Calculated properties

Q: What does hybrid DFT (HSE06) give for ScBiCa2O6 [P2_1/c, monoclinic]?
A: The lattice thermal conductivity along the a axis at 300 K from the Boltzmann transport equation with HSE06 is 3.95 W/m-K, the b-axis lattice thermal conductivity at 300 K (HSE06, phonon BTE) is 3.86 W/m-K, the c-axis lattice thermal conductivity at 300 K from the Boltzmann transport equation with HSE06 is 4.21 W/m-K, the phonon mean free path at which the normalized cumulative κL reaches 0.5 (BTE with HSE06, T = 300 K) is 39.2 nm, the average isotopically pure lattice thermal conductivity at 300 K (BTE, HSE06) is 4.09 W/m-K and the 4ph share of the total scattering rate of heat-carrying phonons at 300 K (HSE06 phonon BTE) is 12.8 %.

Q: What does hybrid DFT (HSE06) give for LiAlTe2 [I-42d]?
A: The lattice thermal conductivity along the a axis at 300 K from the Boltzmann transport equation with HSE06 is 6.61 W/m-K, the b-axis lattice thermal conductivity at 300 K (HSE06, phonon BTE) is 6.61 W/m-K, the c-axis lattice thermal conductivity at 300 K from the Boltzmann transport equation with HSE06 is 8.74 W/m-K, the phonon mean free path at which the normalized cumulative κL reaches 0.5 (BTE with HSE06, T = 300 K) is 137.0 nm, the average isotopically pure lattice thermal conductivity at 300 K (BTE, HSE06) is 7.60 W/m-K and the 4ph share of the total scattering rate of heat-carrying phonons at 300 K (HSE06 phonon BTE) is 15.2 %.

Q: What does hybrid DFT (HSE06) give for ZnBeSi2P4 [I-42m, tetragonal]?
A: The lattice thermal conductivity along the a axis at 300 K from the Boltzmann transport equation with HSE06 is 51.21 W/m-K, the b-axis lattice thermal conductivity at 300 K (HSE06, phonon BTE) is 51.21 W/m-K, the c-axis lattice thermal conductivity at 300 K from the Boltzmann transport equation with HSE06 is 44.10 W/m-K, the phonon mean free path at which the normalized cumulative κL reaches 0.5 (BTE with HSE06, T = 300 K) is 605.5 nm, the average isotopically pure lattice thermal conductivity at 300 K (BTE, HSE06) is 51.60 W/m-K and the 4ph share of the total scattering rate of heat-carrying phonons at 300 K (HSE06 phonon BTE) is 5.5 %.

Task: estimate the hybrid DFT (HSE06) result for CaZn2As2 [P-3m1].
Answer: lattice thermal conductivity along the a axis at 300 K from the Boltzmann transport equation with HSE06 4.89 W/m-K, b-axis lattice thermal conductivity at 300 K (HSE06, phonon BTE) 4.89 W/m-K, c-axis lattice thermal conductivity at 300 K from the Boltzmann transport equation with HSE06 3.24 W/m-K, phonon mean free path at which the normalized cumulative κL reaches 0.5 (BTE with HSE06, T = 300 K) 28.0 nm, average isotopically pure lattice thermal conductivity at 300 K (BTE, HSE06) 4.39 W/m-K and 4ph share of the total scattering rate of heat-carrying phonons at 300 K (HSE06 phonon BTE) 7.1 %

Task: estimate the hybrid DFT (HSE06) result for Ca3Al3NbSi2O14 [P321].
Answer: lattice thermal conductivity along the a axis at 300 K from the Boltzmann transport equation with HSE06 1.65 W/m-K, b-axis lattice thermal conductivity at 300 K (HSE06, phonon BTE) 1.65 W/m-K, c-axis lattice thermal conductivity at 300 K from the Boltzmann transport equation with HSE06 1.90 W/m-K, phonon mean free path at which the normalized cumulative κL reaches 0.5 (BTE with HSE06, T = 300 K) 1.4 nm, average isotopically pure lattice thermal conductivity at 300 K (BTE, HSE06) 1.75 W/m-K and 4ph share of the total scattering rate of heat-carrying phonons at 300 K (HSE06 phonon BTE) 19.1 %

Task: estimate the hybrid DFT (HSE06) result for DyAsO4 [I41/amd].
Answer: lattice thermal conductivity along the a axis at 300 K from the Boltzmann transport equation with HSE06 9.03 W/m-K, b-axis lattice thermal conductivity at 300 K (HSE06, phonon BTE) 9.03 W/m-K, c-axis lattice thermal conductivity at 300 K from the Boltzmann transport equation with HSE06 11.98 W/m-K, phonon mean free path at which the normalized cumulative κL reaches 0.5 (BTE with HSE06, T = 300 K) 44.9 nm, average isotopically pure lattice thermal conductivity at 300 K (BTE, HSE06) 10.04 W/m-K and 4ph share of the total scattering rate of heat-carrying phonons at 300 K (HSE06 phonon BTE) 4.7 %

Task: estimate the hybrid DFT (HSE06) result for half-Heusler PtScSb.
Answer: lattice thermal conductivity along the a axis at 300 K from the Boltzmann transport equation with HSE06 13.94 W/m-K, b-axis lattice thermal conductivity at 300 K (HSE06, phonon BTE) 13.94 W/m-K, c-axis lattice thermal conductivity at 300 K from the Boltzmann transport equation with HSE06 13.94 W/m-K, phonon mean free path at which the normalized cumulative κL reaches 0.5 (BTE with HSE06, T = 300 K) 91.5 nm, average isotopically pure lattice thermal conductivity at 300 K (BTE, HSE06) 14.03 W/m-K and four-phonon contribution to the total scattering rate of heat-carrying phonons at 300 K (HSE06) 3.9 %

Q: What does hybrid DFT (HSE06) give for defect chalcopyrite Ga2ZnSe4?
A: The lattice thermal conductivity along the a axis at 300 K from the Boltzmann transport equation with HSE06 is 7.65 W/m-K, the b-axis lattice thermal conductivity at 300 K (HSE06, phonon BTE) is 7.65 W/m-K, the c-axis lattice thermal conductivity at 300 K from the Boltzmann transport equation with HSE06 is 10.99 W/m-K, the phonon mean free path at which the normalized cumulative κL reaches 0.5 (BTE with HSE06, T = 300 K) is 118.4 nm, the average isotopically pure lattice thermal conductivity at 300 K (BTE, HSE06) is 9.04 W/m-K and the 4ph share of the total scattering rate of heat-carrying phonons at 300 K (HSE06 phonon BTE) is 7.8 %.

Task: estimate the hybrid DFT (HSE06) result for Cd5Te4S [R3m, rhombohedral].
Answer: lattice thermal conductivity along the a axis at 300 K from the Boltzmann transport equation with HSE06 4.03 W/m-K, b-axis lattice thermal conductivity at 300 K (HSE06, phonon BTE) 4.03 W/m-K, c-axis lattice thermal conductivity at 300 K from the Boltzmann transport equation with HSE06 3.99 W/m-K, phonon mean free path at which the normalized cumulative κL reaches 0.5 (BTE with HSE06, T = 300 K) 176.2 nm, average isotopically pure lattice thermal conductivity at 300 K (BTE, HSE06) 4.06 W/m-K and 4ph share of the total scattering rate of heat-carrying phonons at 300 K (HSE06 phonon BTE) 23.9 %

Task: estimate the hybrid DFT (HSE06) result for AlSr3N3 [P6_3/m, hexagonal].
Answer: lattice thermal conductivity along the a axis at 300 K from the Boltzmann transport equation with HSE06 3.89 W/m-K, b-axis lattice thermal conductivity at 300 K (HSE06, phonon BTE) 3.89 W/m-K, c-axis lattice thermal conductivity at 300 K from the Boltzmann transport equation with HSE06 6.58 W/m-K, phonon mean free path at which the normalized cumulative κL reaches 0.5 (BTE with HSE06, T = 300 K) 45.0 nm, average isotopically pure lattice thermal conductivity at 300 K (BTE, HSE06) 4.80 W/m-K and 4ph share of the total scattering rate of heat-carrying phonons at 300 K (HSE06 phonon BTE) 6.5 %

Task: estimate the hybrid DFT (HSE06) result for Al5As3Se3 [Pmm2, orthorhombic].
Answer: lattice thermal conductivity along the a axis at 300 K from the Boltzmann transport equation with HSE06 23.23 W/m-K, b-axis lattice thermal conductivity at 300 K (HSE06, phonon BTE) 9.06 W/m-K, c-axis lattice thermal conductivity at 300 K from the Boltzmann transport equation with HSE06 13.44 W/m-K, phonon mean free path at which the normalized cumulative κL reaches 0.5 (BTE with HSE06, T = 300 K) 101.0 nm, average isotopically pure lattice thermal conductivity at 300 K (BTE, HSE06) 16.11 W/m-K and 4ph share of the total scattering rate of heat-carrying phonons at 300 K (HSE06 phonon BTE) 14.1 %

Q: What does hybrid DFT (HSE06) give for AlV3O9 [C2/c]?
A: The lattice thermal conductivity along the a axis at 300 K from the Boltzmann transport equation with HSE06 is 1.98 W/m-K, the b-axis lattice thermal conductivity at 300 K (HSE06, phonon BTE) is 1.72 W/m-K, the c-axis lattice thermal conductivity at 300 K from the Boltzmann transport equation with HSE06 is 1.94 W/m-K, the phonon mean free path at which the normalized cumulative κL reaches 0.5 (BTE with HSE06, T = 300 K) is 1.9 nm, the average isotopically pure lattice thermal conductivity at 300 K (BTE, HSE06) is 1.88 W/m-K and the 4ph share of the total scattering rate of heat-carrying phonons at 300 K (HSE06 phonon BTE) is 39.6 %.

Task: estimate the hybrid DFT (HSE06) result for FeSi-type OsSi.
Answer: lattice thermal conductivity along the a axis at 300 K from the Boltzmann transport equation with HSE06 21.24 W/m-K, b-axis lattice thermal conductivity at 300 K (HSE06, phonon BTE) 21.24 W/m-K, c-axis lattice thermal conductivity at 300 K from the Boltzmann transport equation with HSE06 21.24 W/m-K, phonon mean free path at which the normalized cumulative κL reaches 0.5 (BTE with HSE06, T = 300 K) 69.8 nm, average isotopically pure lattice thermal conductivity at 300 K (BTE, HSE06) 21.65 W/m-K and four-phonon contribution to the total scattering rate of heat-carrying phonons at 300 K (HSE06) 3.68 %

Task: estimate the hybrid DFT (HSE06) result for GaTb3Te2 [Immm, orthorhombic] (remark: without scattering by electrons; metallic, and in good metals electrons carry most of the heat; the lattice part leaves out scattering by electrons, so may be too high).
Answer: lattice thermal conductivity along the a axis at 300 K from the Boltzmann transport equation with HSE06 10.68 W/m-K, b-axis lattice thermal conductivity at 300 K (HSE06, phonon BTE) 12.22 W/m-K, c-axis lattice thermal conductivity at 300 K from the Boltzmann transport equation with HSE06 9.86 W/m-K, average isotopically pure lattice thermal conductivity at 300 K (BTE, HSE06) 11.03 W/m-K and HSE06 BTE lattice thermal conductivity κL in the best-conducting direction at 300 K 12.22 W/m-K

Q: What does hybrid DFT (HSE06) give for Ba5Ta4O15 [P-3m1]?
A: The lattice thermal conductivity along the a axis at 300 K from the Boltzmann transport equation with HSE06 is 3.08 W/m-K, the b-axis lattice thermal conductivity at 300 K (HSE06, phonon BTE) is 3.08 W/m-K, the c-axis lattice thermal conductivity at 300 K from the Boltzmann transport equation with HSE06 is 1.81 W/m-K, the phonon mean free path at which the normalized cumulative κL reaches 0.5 (BTE with HSE06, T = 300 K) is 9.3 nm, the average isotopically pure lattice thermal conductivity at 300 K (BTE, HSE06) is 2.66 W/m-K and the 4ph share of the total scattering rate of heat-carrying phonons at 300 K (HSE06 phonon BTE) is 9.0 %.

Task: estimate the hybrid DFT (HSE06) result for SiO2 [I-42d, tetragonal].
Answer: lattice thermal conductivity along the a axis at 300 K from the Boltzmann transport equation with HSE06 8.70 W/m-K, b-axis lattice thermal conductivity at 300 K (HSE06, phonon BTE) 8.70 W/m-K, c-axis lattice thermal conductivity at 300 K from the Boltzmann transport equation with HSE06 8.26 W/m-K, phonon mean free path at which the normalized cumulative κL reaches 0.5 (BTE with HSE06, T = 300 K) 6.7 nm, average isotopically pure lattice thermal conductivity at 300 K (BTE, HSE06) 8.57 W/m-K and 4ph share of the total scattering rate of heat-carrying phonons at 300 K (HSE06 phonon BTE) 33.0 %
As measured, SiO2 (quartz, P3121) has a thermal conductivity of 6.19 W/(m K) (in the basal plane, 323 K) and a thermal conductivity of 11 W/(m K) (single crystal, along c, 273 to 290 K).

Task: estimate the hybrid DFT (HSE06) result for SnAsN3 [P2_1, monoclinic].
Answer: lattice thermal conductivity along the a axis at 300 K from the Boltzmann transport equation with HSE06 10.80 W/m-K, b-axis lattice thermal conductivity at 300 K (HSE06, phonon BTE) 12.12 W/m-K, c-axis lattice thermal conductivity at 300 K from the Boltzmann transport equation with HSE06 9.95 W/m-K, phonon mean free path at which the normalized cumulative κL reaches 0.5 (BTE with HSE06, T = 300 K) 128.3 nm, average isotopically pure lattice thermal conductivity at 300 K (BTE, HSE06) 11.42 W/m-K and 4ph share of the total scattering rate of heat-carrying phonons at 300 K (HSE06 phonon BTE) 15.2 %

Task: estimate the hybrid DFT (HSE06) result for VGaMgO4 [P4_122, tetragonal] (remark: without scattering by spins).
Answer: lattice thermal conductivity along the a axis at 300 K from the Boltzmann transport equation with HSE06 29.68 W/m-K, b-axis lattice thermal conductivity at 300 K (HSE06, phonon BTE) 29.68 W/m-K, c-axis lattice thermal conductivity at 300 K from the Boltzmann transport equation with HSE06 28.41 W/m-K, average isotopically pure lattice thermal conductivity at 300 K (BTE, HSE06) 29.62 W/m-K and HSE06 BTE lattice thermal conductivity κL in the best-conducting direction at 300 K 29.68 W/m-K

Q: What does hybrid DFT (HSE06) give for CaScO4B [Pnma, orthorhombic]?
A: The lattice thermal conductivity along the a axis at 300 K from the Boltzmann transport equation with HSE06 is 2.42 W/m-K, the b-axis lattice thermal conductivity at 300 K (HSE06, phonon BTE) is 4.17 W/m-K, the c-axis lattice thermal conductivity at 300 K from the Boltzmann transport equation with HSE06 is 2.92 W/m-K, the phonon mean free path at which the normalized cumulative κL reaches 0.5 (BTE with HSE06, T = 300 K) is 7.9 nm, the average isotopically pure lattice thermal conductivity at 300 K (BTE, HSE06) is 3.28 W/m-K and the 4ph share of the total scattering rate of heat-carrying phonons at 300 K (HSE06 phonon BTE) is 14.1 %.

Task: estimate the hybrid DFT (HSE06) result for Al3Zr3N [Fd-3m, cubic] (remark: without scattering by electrons; metallic, and in good metals electrons carry most of the heat; the lattice part leaves out scattering by electrons, so may be too high).
Answer: lattice thermal conductivity along the a axis at 300 K from the Boltzmann transport equation with HSE06 8.82 W/m-K, b-axis lattice thermal conductivity at 300 K (HSE06, phonon BTE) 8.82 W/m-K, c-axis lattice thermal conductivity at 300 K from the Boltzmann transport equation with HSE06 8.82 W/m-K, average isotopically pure lattice thermal conductivity at 300 K (BTE, HSE06) 9.19 W/m-K and HSE06 BTE lattice thermal conductivity κL in the best-conducting direction at 300 K 8.82 W/m-K

Task: estimate the hybrid DFT (HSE06) result for La2SeF4 [R-3m, rhombohedral].
Answer: lattice thermal conductivity along the a axis at 300 K from the Boltzmann transport equation with HSE06 2.47 W/m-K, b-axis lattice thermal conductivity at 300 K (HSE06, phonon BTE) 2.47 W/m-K, c-axis lattice thermal conductivity at 300 K from the Boltzmann transport equation with HSE06 2.13 W/m-K, phonon mean free path at which the normalized cumulative κL reaches 0.5 (BTE with HSE06, T = 300 K) 10.2 nm, average isotopically pure lattice thermal conductivity at 300 K (BTE, HSE06) 2.36 W/m-K and 4ph share of the total scattering rate of heat-carrying phonons at 300 K (HSE06 phonon BTE) 11.0 %

Task: estimate the hybrid DFT (HSE06) result for AlGa3N4 [Pm, monoclinic].
Answer: lattice thermal conductivity along the a axis at 300 K from the Boltzmann transport equation with HSE06 128.62 W/m-K, b-axis lattice thermal conductivity at 300 K (HSE06, phonon BTE) 167.63 W/m-K, c-axis lattice thermal conductivity at 300 K from the Boltzmann transport equation with HSE06 134.56 W/m-K, phonon mean free path at which the normalized cumulative κL reaches 0.5 (BTE with HSE06, T = 300 K) 617.0 nm, average isotopically pure lattice thermal conductivity at 300 K (BTE, HSE06) 154.71 W/m-K and 4ph share of the total scattering rate of heat-carrying phonons at 300 K (HSE06 phonon BTE) 2.7 %

Task: estimate the hybrid DFT (HSE06) result for SnCdCu2Se3S [Cm, monoclinic].
Answer: lattice thermal conductivity along the a axis at 300 K from the Boltzmann transport equation with HSE06 5.38 W/m-K, b-axis lattice thermal conductivity at 300 K (HSE06, phonon BTE) 4.93 W/m-K, c-axis lattice thermal conductivity at 300 K from the Boltzmann transport equation with HSE06 5.08 W/m-K, phonon mean free path at which the normalized cumulative κL reaches 0.5 (BTE with HSE06, T = 300 K) 252.9 nm, average isotopically pure lattice thermal conductivity at 300 K (BTE, HSE06) 5.02 W/m-K and 4ph share of the total scattering rate of heat-carrying phonons at 300 K (HSE06 phonon BTE) 17.2 %

Q: What does hybrid DFT (HSE06) give for α-Ga4GeO8 [C2/m]?
A: The lattice thermal conductivity along the a axis at 300 K from the Boltzmann transport equation with HSE06 is 9.29 W/m-K, the b-axis lattice thermal conductivity at 300 K (HSE06, phonon BTE) is 22.15 W/m-K, the c-axis lattice thermal conductivity at 300 K from the Boltzmann transport equation with HSE06 is 12.63 W/m-K, the phonon mean free path at which the normalized cumulative κL reaches 0.5 (BTE with HSE06, T = 300 K) is 56.5 nm, the average isotopically pure lattice thermal conductivity at 300 K (BTE, HSE06) is 15.09 W/m-K and the 4ph share of the total scattering rate of heat-carrying phonons at 300 K (HSE06 phonon BTE) is 4.5 %.